{"compound": "amorphous Al43Hf30Si16Sc11 oxide", "method": "r2SCAN+rVV10", "remark": "a learned potential made the glass", "mass per unit volume [g cm⁻³]": 5.269, "tensile modulus [GPa]": 130, "mean coordination of the cations": 5.21, "bond length (mean) [Å]": 1.939, "per-atom formation energy [eV/atom]": -3.38}
{"compound": "a-As39Se42S19", "method": "r2SCAN+rVV10", "remark": "a learned potential made the glass", "mass per unit volume [g cm⁻³]": 4.029, "tensile modulus [GPa]": 15.1, "average number of nearest neighbors per atom": 2.39, "bond length (mean) [Å]": 2.380, "per-atom formation energy [eV/atom]": -0.0429}
{"compound": "amorphous Ge32Sb27Te27Se14", "method": "r2SCAN+rVV10", "remark": "a learned potential made the glass", "mass per unit volume [g cm⁻³]": 5.559, "tensile modulus [GPa]": 30.4, "average number of nearest neighbors per atom": 3.01, "bond length (mean) [Å]": 2.689, "per-atom formation energy [eV/atom]": 0.0238}
{"compound": "a-Si0.94Al0.06O0.537N0.955", "method": "r2SCAN+rVV10", "remark": "a learned potential made the glass", "mass per unit volume [g cm⁻³]": 2.888, "tensile modulus [GPa]": 198, "mean coordination of the cations": 4.02, "bond length (mean) [Å]": 1.716, "per-atom formation energy [eV/atom]": -1.66}